{"formula": "Rh5Co", "sg": "P4/mmm, No. 123", "case": "6 GPa", "xc": "PBEsol", "volume strain ε_V [%]": -2.036}
{"formula": "Sc3CuIn3Si2", "sg": "P-62m, No. 189", "xc": "HSE06", "volume [Å³/atom]": 19.2}
{"formula": "Ba2IrO4", "sg": "I4/mmm, No. 139", "case": "under biaxial strain of +1% in the (110) plane", "xc": "r2SCAN", "remark": "without LO-TO splitting", "maximum zone-center phonon frequency (no LO-TO splitting) [1/cm]": 546}
{"formula": "ZnCdS2", "sg": "P4/mmm", "xc": "r2SCAN+D4", "volume [Å³/atom]": 18.2}
{"formula": "CsCl-type CoSi", "sg": "Pm-3m, No. 221", "xc": "PBEsol", "net magnetic moment μ [Bohr magnetons per atom]": 0.24}
{"formula": "MgCuZn3O5", "sg": "Imm2, No. 44", "xc": "SevenNet-l3i5 (machine-learned potential)", "volume [Å³/atom]": 12.2}
{"formula": "Ta3C2S", "sg": "P6_3/mmc, No. 194", "xc": "MACE-MPA-0 (machine-learned potential)", "heat of formation [eV per atom]": -0.71}
{"formula": "ZrPdIn2", "sg": "P4/mmm", "xc": "PET-MAD-S 1.6 (machine-learned potential)", "minimum optical phonon frequency ω_min at the Γ point (imaginary modes negative) [1/cm]": 98.94}